r²SCAN predicts that the (101̄0) surface plane of hexagonal FeCo₃Ni₃ (No. 176) has a surface formation energy of 2.62 J/m^2.